First-principles data

Calculations on Ta on Al's site in NbAl3 (I4/mmm) (the lowest of the inequivalent sites, rich limits set by the pure elements or spontaneous vacancies, ignoring other compounds) with PBEsol on r2SCAN geometries (remark: not checked against measurements) yield a defect formation energy of dissolved Ta, Nb-rich chemical potentials, bulk Ta reference of 0.82 eV and a defect formation energy of dissolved Ta, Al-rich chemical potentials, bulk Ta reference of 1.38 eV.
Calculations on atomic phosphorus adsorbed on the aluminum-terminated (110) surface of Al₃Ti (phosphorus coverage of 1.4 nm⁻², most stable position) with rev-vdW-DF2 yield a P vibrational frequency (lowest of three modes, frozen lattice) of 178 cm-1, a second lowest of the three P normal-mode frequencies in a rigid host of 231 cm-1 and a highest of the three vibrational frequencies of P (host atoms fixed) of 302 cm-1.
Calculations on a surface Al atom (bonded to 3 O, and to C of the adsorbate; 0.4 Å above the adsorbate-free surface's top heavy atom) beside intact adsorbed CH2 on bare α-Al2O3(0001) (coverage 0.73 per nm²) with HSE06 ΔSCF on r2SCAN+rVV10 geometries yield an Al 2p3/2 binding energy shift relative to the substrate peak of -0.27 eV.
Calculations on an O atom (bonded to 1 Ga and 2 Zn at 1.82 to 1.94 Å) in amorphous GaZnO_x (Ga/Zn = 1/1) (no defects, quench #3) with HSE06 on r2SCAN geometries (remark: such values missed their lab check; a learned potential made the glass) yield a ¹⁷O quadrupole coupling C_Q (eQV_zz/h) of 4.58 MHz.
Calculations on Ca-Zr co-doped wurtzite AlN with 16.7% Ca and 16.7% Zr on the cation sites ((0001) film, -3% biaxial strain, Al₃₂Ca₈Zr₈N₄₈ SQS cell, homogeneous polarization switching via the h-BN-like structure) with r2SCAN (remark: not checked against measurements; the saddle didn't fully converge) yield a ferroelectric switching barrier of 440.6 meV per formula unit.
With HSE06 ΔSCF on r2SCAN+rVV10 geometries, we obtain for a surface Al atom (bonded to 3 N, and to O of the adsorbate; level with the adsorbate-free surface's top heavy atom; Al-N 1.78 to 1.91 Å, Al-adsorbate O 1.82 Å) beside intact adsorbed Mo(CO)6 on bare AlN(10-10) (coverage 1.08 per nm²) (remark: its lab check passed, but had no case like this; its calibration, in a metal, may not carry over; a bond of the surface opens) an Al 2p3/2 BE (vs. E_vac of the adsorbate-free surface, one-point calibration to experiment) of 77.49 eV.
With r2SCAN, we obtain for an In atom (bonded to 5 O at 2.10 to 2.21 Å) in amorphous In-Ga-Zn oxide (In:Ga:Zn = 1:2:1) (defect-free, quenched sample 8) (remark: such values missed their lab check, which had only other elements; a learned potential made the glass) a ¹¹⁵In quadrupolar coupling constant C_Q of 239 MHz and an electric-field-gradient (EFG) asymmetry η of 0.26.
Calculations on Nᵢ in GaAlSb₂ (P4̄m2) (ordered alloy) with r2SCAN+rVV10 with HSE06 band edges (remark: a lower state may be missing) yield a lower end of the stable charge-state range of -1 e.
With transition-state theory on r2SCAN+rVV10, we obtain for the etch step (*Ge)GeCl3 + HCl(g) → *GeH + GeCl4(g) (HCl breaking the last Ge-Ge back bond; once the site has reacted with 2 Cl2) on Cl-covered Si₀.₅Ge₀.₅(100) surface (2×1, 1 Cl on each dimer atom) (Ge site with initial bond lengths Ge–Cl 2.17, 2.17, 2.18 Å and Ge–Ge 2.57 Å, 2.57 Å bond cleaved, 1.22 nm² cell) (remark: this method missed its lab check on barriers; includes the strain of a crowded layer; one random arrangement of the alloy) a log10 of the reaction rate per free site in s⁻¹ from the gas phase at 1 Torr and 25 °C of -2.9, a log10 of the reaction rate per free site in s⁻¹ from the gas phase at 1 Torr and 250 °C of 0.1, a log10 of the reaction rate per free site in s⁻¹ from the gas phase at 1 Torr and 600 °C of 1.8, a log10 of the rate constant in s⁻¹ for passage from the adsorbed state through the TS at 25 °C of 2.5 and a log10 of the rate constant in s⁻¹ for passage from the adsorbed state through the TS at 250 °C of 6.7.
With r2SCAN+rVV10, we obtain for a surface Cu atom (bonded to O, and to Zn of the adsorbate; 1.2 Å below the adsorbate-free surface's top heavy atom) beside reacted ZnEt2 (split into C2H5Zn (on Cu and O) and C2H5O (with O from the slab, with no bond to the surface)) on bare Cu2O(111) (coverage 0.81 per nm²) (remark: another termination may be more stable; the surface is metastable, as it has a lower form; includes a rearrangement of the slab; other products may be lower) a length of the Cu–O bond of 1.96 angstrom and a bond length between surface Cu and adsorbate Zn of 2.60 angstrom.
Calculations on the reaction O(surface) + 2 HF(g) → 2 F(surface) + H2O(g) on F-substituted α-quartz SiO₂(0001) (2.8 O nm⁻² removed from the clean siloxane surface, 2 F added per O removed) (1.44 nm² surface cell) with RPBE//r2SCAN+rVV10 (remark: not checked against measurements) yield an average reaction energy from zero to this coverage of -1.63 eV and a mean energy change of the reaction on going from 1.4 nm⁻² to this coverage of -1.50 eV.
With r2SCAN-D4//ωB97X-D3(BJ), we obtain for the product complex of the gas-phase ligand exchange Pt(CH3)3Cp + Al(CH3)3 → Pt(CH3)4 + Al(CH3)2Cp (singlet) (remark: not checked against measurements) a H − H(separated reactants) at 298 K of -37.5 kJ/mol.
Calculations on an O atom (bonded to 1 In, 1 Ga and 2 Zn; 3.61 Å from the defect) at an O vacancy holding one H (charge -1; as H on metal; the missing O was bonded to 3 Ga; nearest metals Ga at 1.7 Å, Ga at 2.0 Å, Ga at 2.2 Å, Ga at 3.0 Å and Zn at 3.3 Å) in amorphous phase of InGaZnO₄ (3 K/ps quench) with LAK on r2SCAN geometries (remark: such values missed their lab check; a learned potential made the glass; metals trap two of the electrons, and in HSE06 such forms are almost never as stable as charge +1) yield a ¹⁷O quadrupole coupling C_Q (eQV_zz/h) of -2.54 MHz.
Calculations on Ge_S in stibnite antimony(III) sulfide (Pnma) (4c Wyckoff site, 3 Sb neighbors, mean distance 2.75 Å) with DD-RSH-CAM yield a (4+/2+) transition level above the valence band of 0.69 eV, a (4+/2+) transition level below the conduction band of 1.12 eV, a (2+/0) transition level above the valence band of 0.99 eV, a (2+/0) transition level below the conduction band of 0.83 eV, a (0/2−) transition level above the valence band of 1.27 eV and a (0/2−) transition level below the conduction band of 0.55 eV.
Calculations on Si-Si scission by F⁻(aq) (Si model cluster: SiH(SiH₃)₂-SiH₃) (no added explicit waters, c(etchant) = 1 mol dm⁻³, via an associative pathway) with PBE0-D3(BJ)/SMD//B3LYP-D4 (remark: this method missed its lab check; no saddle was found, so a constrained structure stands in for it; with so few waters the separated reactants lie too high, so the etchant seems too reactive) yield a ΔG‡ of TS2 (Si–Si scission, 25 °C) measured from the separated reactants of 51.9 kJ/mol.
Calculations on Se_O in baddeleyite (zirconium oxide) (at the O site with 4 Zr neighbors (average distance 2.21 Å), spin moment 0 μB in the +4 charge state and 1 μB in the +3 charge state, with the +3 charge state in a metastable structure) with HISS (remark: it has rearranged away from the named sites; one charge is never the lowest (negative U); this method missed its lab check) yield a (4+/3+) transition level above the valence band of 3.42 eV and a (4+/3+) transition level below the conduction band of 2.71 eV.